| formula | space group | case | functional | remark | result |
|---|---|---|---|---|---|
| wurtzite CdSe | P63mc | Cd-site C (C_Cd) | DD-RSH-CAM | this charge state isn't settled | distance from the C atom to its nearest neighbour, Se (charge +2) 2.01 Å; displacement of the C atom from the lattice site (charge +2) 0.01 Å; distance from the C atom to its nearest neighbour, Se (charge 0) 2.23 Å; displacement of the C atom from the lattice site (charge 0) 0.02 Å |
| amorphous InGaZnO4 of low density (5.24 g/cm³) | - | O atom (bonded to 2 In and 1 Zn; 2.51 Å from the defect) at interstitial H (charge -1; as a hydroxyl; nearest metals Ga at 2.4 Å, Zn at 2.5 Å, Zn at 2.5 Å, In at 2.6 Å and In at 3.1 Å) | LAK on r2SCAN geometries | such values missed their lab check; a learned potential made the glass; metals trap two of the electrons, and in HSE06 such forms are almost never as stable as charge +1; includes a lasting rearrangement of the glass; the sign means little, as η is near 1 | quadrupole coupling C_Q of ¹⁷O -3.24 MHz |
| zinc-blende GaP | F-43m | Ga-site Cr (Cr_Ga) | hybrid DFT (HSE06) | - | distance from the Cr atom to its nearest neighbour, P (charge -2) 2.37 Å; displacement of the Cr atom from the lattice site (charge -2) 0.04 Å |
| Ta(CH3O)2(NH)_ad on N-term. ε-TaN(10-11) | - | - | optB88-vdW//rev-vdW-DF2 | the same calculation in rev-vdW-DF2 missed its lab check | formation energy (against Ta(s), CH4(g), H2O(g), NH3(g) and H2(g)) -3.62 eV |